Calculated properties

* reduction half-reaction [Fe(CN)2(H2O)4]⁺ + e⁻ → [Fe(CN)2(H2O)4] in water, ligand, in any protonation state: cyanide: r²SCAN-D4/SMD//B3LYP-D4 with no outer waters and a literature proton hydration energy (remark: the same calculation in ωB97M-V/SMD missed its lab check; the method's mean absolute error on like measurements is 0.26 V) standard electrode potential vs SHE 0.67 V
* half-cell reaction [As(C6H4O2)(OH)4]⁻ + 2 H⁺ + 2 e⁻ ⇌ [AsO(C6H4O2)]⁻ + 3 H2O (aqueous), ligand, in any protonation state: catecholate: ωB97M-V/C-PCM//B3LYP-D4 with no outer waters (remark: the same calculation in ωB97M-V/SMD missed its lab check) standard electrode potential vs SHE 0.40 V
* 0/−1 couple [VOF(OH)(H2O)3]/[VF(OH)3(H2O)]⁻ in water, with H2O released: ωB97M-V/C-PCM//B3LYP-D4 with no outer waters and a literature proton hydration energy (remark: the same calculation in ωB97M-V/SMD missed its lab check) standard electrode potential vs SHE 0.13 V
* aqueous half-reaction [WOF3(OH)(H2O)] + e⁻ ⇌ [WOF3(OH)(H2O)]⁻: r²SCAN-D4/SMD//B3LYP-D4 with no outer waters and a literature proton hydration energy (remark: the same calculation in ωB97M-V/SMD missed its lab check; the method's mean absolute error on like measurements is 0.26 V) standard electrode potential vs SHE -0.65 V
* aqueous half-reaction [WO2F2(H2O)2] + H⁺ + e⁻ ⇌ [WOF2(OH)(H2O)2]: ωB97M-V/C-PCM//B3LYP-D4 with no outer waters (remark: the same calculation in ωB97M-V/SMD missed its lab check) standard electrode potential vs SHE -0.46 V
* the aqueous half-reaction [Cu(C6H5O)(H2O)5]⁺ + e⁻ ⇌ [Cu(C6H5O)(H2O)2] + 3 H2O, ligand, in any protonation state: phenolate: PBE0-D3(BJ)/SMD//B3LYP-D4 with 12 explicit outer waters (remark: the method's mean absolute error on like measurements is 0.19 V) standard electrode potential vs SHE 0.27 V
* aqueous half-reaction [WO3F(OH)]²⁻ + H2O + e⁻ ⇌ [WO2F(OH)3]³⁻: ωB97M-V/SMD//B3LYP-D4 with no outer waters and a literature proton hydration energy (remark: this method missed its lab check; the method's mean absolute error on like measurements is 0.49 V) standard electrode potential vs SHE -2.19 V
* aqueous half-reaction [WCl5(H2O)] + e⁻ ⇌ [WCl5(H2O)]⁻: ωB97M-V/SMD//B3LYP-D4 with no outer waters and a literature proton hydration energy (remark: this method missed its lab check; the method's mean absolute error on like measurements is 0.49 V; a species may have a lower form) standard electrode potential vs SHE 1.18 V
* 0/−1 couple [Cu(C4H5NO4)(H2O)2]/[Cu(C4H5NO4)(H2O)]⁻ in water, with H2O released, ligand, in any protonation state: L-aspartate: ωB97M-V/C-PCM//B3LYP-D4 with no outer waters and a literature proton hydration energy (remark: the same calculation in ωB97M-V/SMD missed its lab check) standard electrode potential vs SHE 0.10 V
* aqueous half-reaction [WO2Cl2(OH)2]²⁻ + H⁺ + e⁻ ⇌ [WOCl2(OH)3]²⁻: r²SCAN-D4/SMD//B3LYP-D4 with no outer waters (remark: the same calculation in ωB97M-V/SMD missed its lab check; the method's mean absolute error on like measurements is 0.26 V) standard electrode potential vs SHE -0.82 V
* aqueous half-reaction [TeOF4(OH)]⁻ + 2 H⁺ + 2 e⁻ ⇌ [TeF4(OH)]⁻ + H2O: PBE0-D3(BJ)/SMD//B3LYP-D4 with 12 explicit outer waters (remark: the method's mean absolute error on like measurements is 0.19 V) standard electrode potential vs SHE 1.26 V
* [TiF2(OH)3(H2O)]⁻/[TiF2(OH)3(H2O)]²⁻ redox couple in water: PBE0-D3(BJ)/SMD//B3LYP-D4 with no outer waters and a literature proton hydration energy (remark: the same calculation in ωB97M-V/SMD missed its lab check; the method's mean absolute error on like measurements is 0.38 V) standard electrode potential vs SHE -1.73 V
* single-electron reduction of the [Ni(NH3)(H2O)5]³⁺ complex to [Ni(NH3)(H2O)5]²⁺ in water: PBE0-D3(BJ)/SMD//B3LYP-D4 with no outer waters and a literature proton hydration energy (remark: the same calculation in ωB97M-V/SMD missed its lab check; the method's mean absolute error on like measurements is 0.38 V) standard electrode potential vs SHE 3.17 V